Crystal	System	Functional	Remark	Ionization energy without geometry relaxation [eV]	First adiabatic ionization energy [eV]
gaseous [LiCl]2	name: lithium chloride dimer	B2GP-PLYP-D3(BJ)//ωB97X-D3(BJ)	not checked against measurements	10.57	9.44